{"formula": "RbSeO4", "sg": "P-1", "case": "lattice parameters set to KSeO4 values", "xc": "PBEsol", "avg. NN distance rNN [Å]": 1.777, "Rb-site bond length averaged over the 6 nearest neighbours [Å]": 2.789}
{"formula": "RbCs2As", "sg": "Fm-3m", "xc": "HSE06", "theoretical Eg^dir [eV]": 1.420, "directionally averaged hole effective mass (harmonic mean) [mₑ]": 0.928}